Computed values

Formula & System & Method & Remark & net charge on the attacked Zn by Bader partitioning [e] & q$_{Bader}$(leaving O) [e] & net atomic charge of the molecule's O from Bader analysis [e] & Bader charge of the transferred hydrogen [e] \\
\hline
ZnSnO$_3$ in the amorphous state & reaction Zn-O + H2O → Zn-OH + H-O of one molecule with one Zn-O bond, at a typical 2.06 Å Zn–O bond (attacked Zn with CN = 5 to O, leaving O bound to 2 Sn + 2 Zn, angles 104°, 109° and 110° to the bond), at the saddle point & r²SCAN+rVV10 & a learned potential made the glass; other bonds change too; the highest of 2 saddles; the H passes by way of another atom; a higher saddle may lie on the way & 1.30 & -1.31 & -1.30 & 0.64 \\